First-principles data

We ran MS-PBEl on the (001) surface of TiPd8 (I4/mmm) (7.7 Å film) (remark: doubtful: it includes the strain energy of another functional's geometry) and found that its surface energy is 1.84 J/m2.
We ran DFT-r2SCAN on SnV$_2$O$_6$ (Cm, no. 8) (remark: doubtful: the cell and its end members may not have kept one structure) and found that its energy of mixing from SnO2 and VO2 in the C2/m structure is 50.25 meV/atom.
When IrV$_3$TiZr (R3m, no. 160) is calculated with DFT-HSE06, the calculated band gap is 0.00 eV.
We ran DFT-r2SCAN on CuBaSF(100) (P4/nmm, no. 129) (film 12.1 angstroms in thickness) and found that its electron affinity is 1.48 eV.